Computed values

tistarite (titanium(III) oxide), (0001)-oriented surface, slab thickness = 9.3 Å
functional: PBE
density of electronic states g(E) within roughly 0.2 eV on either side of the Fermi level: 1.017 states/eV per atom

NbSnS4 (P2/m), sheet, 1 layer
functional: LDA
density of electronic states g(E) within roughly 0.2 eV on either side of the Fermi level: 0.451 states/eV per atom

InPb4Te5 (I4/mmm, no. 139)
functional: AM05
density of electronic states g(E) within roughly 0.2 eV on either side of the Fermi level: 0.157 states/eV per atom

CuSnO2 (P4mm, no. 99), sheet, 1-layer-thick film
functional: PBE+D3(BJ)
remark: doubtful
density of electronic states g(E) within roughly 0.2 eV on either side of the Fermi level: 0.235 states/eV per atom

iron (Fm-3m, no. 225)
functional: WC
remark: doubtful
density of electronic states g(E) within roughly 0.2 eV on either side of the Fermi level: 1.651 states/eV per atom
avg. Fermi velocity v_F: 3.687 10⁵ m/s

Cu2Al3 (0001) (P-3m1, no. 164), slab thickness = 20.0 Å
functional: PBEsol
density of electronic states g(E) within roughly 0.2 eV on either side of the Fermi level: 0.302 states/eV per atom

Ta2NiSe5 (Cmcm), sheet, 1 layer
functional: PBE+D3(BJ)
density of electronic states g(E) within roughly 0.2 eV on either side of the Fermi level: 0.222 states/eV per atom

TiMoN2 (10-10) (P-3m1, no. 164), slab thickness = 9.7 Å
functional: PBE
density of electronic states g(E) within roughly 0.2 eV on either side of the Fermi level: 0.439 states/eV per atom

yttrium tetraboride (100) (P4/mbm, no. 127), slab thickness = 10.6 Å
functional: PBE
density of electronic states g(E) within roughly 0.2 eV on either side of the Fermi level: 0.239 states/eV per atom

AuSn2 (Fm-3m, no. 225)
functional: WC
density of electronic states g(E) within roughly 0.2 eV on either side of the Fermi level: 0.534 states/eV per atom
avg. Fermi velocity v_F: 9.612 10⁵ m/s

VW2Si6 (Fmmm, no. 69)
functional: PBE
density of electronic states g(E) within roughly 0.2 eV on either side of the Fermi level: 0.321 states/eV per atom

Ni, (0001) film, about 8 Å thick, with Pd for the outermost Ni
functional: LDA
density of electronic states g(E) within roughly 0.2 eV on either side of the Fermi level: 1.361 states/eV per atom
spin polarization near the Fermi level: -67.27 %
largest local magnetic moment (spin contribution): 0.769 μB